DFT results

r²SCAN+U gives monoclinic Sr3HfV2O9 (C2) a Pugh's ratio B/G of 1.64, a longitudinal sound velocity vL of 6.99 km/s, a transverse speed of sound of 4.06 km/s, a mean sound speed of 4.50 km/s, a characteristic Debye temperature Θ of 581 K and a minimum lattice thermal conductivity κ_min of 1.6 W/(m K).

r²SCAN+rVV10 gives orthorhombic KBaPSe4 (Pnma) a Pugh's ratio B/G of 2.27, a longitudinal sound velocity vL of 2.78 km/s, a transverse speed of sound of 1.47 km/s, a mean sound speed of 1.64 km/s, a characteristic Debye temperature Θ of 156 K and a minimum lattice thermal conductivity κ_min of 0.32 W/(m K).

r2SCAN gives tetragonal NdCo2Ge2 (I4/mmm) (remark: metallic, and in good metals electrons carry most of the heat) a Pugh's ratio B/G of 1.58, a longitudinal sound velocity vL of 5.08 km/s, a transverse speed of sound of 2.97 km/s, a mean sound speed of 3.30 km/s, a characteristic Debye temperature Θ of 384 K and a minimum lattice thermal conductivity κ_min of 0.94 W/(m K).

r2SCAN predicts that tetragonal ZrZn7 (P4/mmm) (remark: metallic, and in good metals electrons carry most of the heat) has a Pugh's ratio B/G of 2.76, a longitudinal sound velocity vL of 4.44 km/s, a transverse speed of sound of 2.19 km/s, a mean sound speed of 2.46 km/s, a characteristic Debye temperature Θ of 296 K and a minimum lattice thermal conductivity κ_min of 0.80 W/(m K).

r2SCAN gives orthorhombic ordered HfGa0.5Al0.5 (Amm2) (remark: metallic, and in good metals electrons carry most of the heat) a Pugh's ratio B/G of 1.70, a longitudinal sound velocity vL of 4.73 km/s, a transverse speed of sound of 2.72 km/s, a mean sound speed of 3.02 km/s, a characteristic Debye temperature Θ of 340 K and a minimum lattice thermal conductivity κ_min of 0.81 W/(m K).

r2SCAN gives tetragonal MgIrSn4 (I4/mcm) (remark: metallic, and in good metals electrons carry most of the heat) a Pugh's ratio B/G of 4.20, a longitudinal sound velocity vL of 3.35 km/s, a transverse speed of sound of 1.43 km/s, a mean sound speed of 1.61 km/s, a characteristic Debye temperature Θ of 170 K and a minimum lattice thermal conductivity κ_min of 0.44 W/(m K).

r2SCAN predicts that Y10Sn3Te3 (P-62m) (remark: metallic, and in good metals electrons carry most of the heat) has a Pugh's ratio B/G of 1.66, a longitudinal sound velocity vL of 4.38 km/s, a transverse speed of sound of 2.53 km/s, a mean sound speed of 2.81 km/s, a characteristic Debye temperature Θ of 276 K and a minimum lattice thermal conductivity κ_min of 0.57 W/(m K).

r²SCAN+U gives orthorhombic KV(HPO3)2 (Cmc2_1) a Pugh's ratio B/G of 1.88, a longitudinal sound velocity vL of 5.87 km/s, a transverse speed of sound of 3.27 km/s, a mean sound speed of 3.65 km/s, a characteristic Debye temperature Θ of 467 K and a minimum lattice thermal conductivity κ_min of 1.3 W/(m K).